Simulation summary

Calculations on Na5MnO4 in Pmn21, no. 31 with TPSS yield a largest single-site spin moment (m_max) of 3.422 μ_B. With DFT-PBEsol, we obtain for Y2Sc2InN5 in I4/mmm, no. 139 a second-order elastic constant C33 of 351.2 GPa, a second-order elastic constant C44 of 105.2 GPa and a ν (Hill average) of 0.237. With DFT-PBE, we obtain for AuAlC2N4 in C2/m, no. 12 a unit cell dimension a of 9.767 Å, a length of lattice vector b of 3.167 Å and a cell length c of 6.372 Å. With DFT-PBEsol, we obtain for a Ni2InSb(0 1 0) slab in Pmn21, no. 31 (12.2 Å thick) a surface energy σ of 1.2 J m⁻². With RPBE, we obtain for Ru substituting for Ta in K2TaNbO6 in Fm-3m (1 in 4) a theoretical largest energy gap near the Fermi level of 0.561 eV and a theoretical energy gap between occupied and unoccupied states of 0.380 eV. In experiments on undoped KTa0.5Nb0.5O3 (alloy), the band gap is 3.6 eV. With PBE+D3(BJ), we obtain for ordered ReS1.5Se0.5 in P3m1, no. 156 a N(E) within ~0.4 eV of EF of 0.733 states/eV per atom. Calculations on a BaPtSi(0 0 1) slab in P213, no. 198 (6.6 Å thick) with DFT-PBEsol yield a WF of 3.2 eV. Calculations on SnGe2SSe2 in P3m1 with PET-OMAD-S (machine-learned potential) yield a lowest optical phonon frequency at Γ (imaginary shown as negative) of 61.22 cm-1.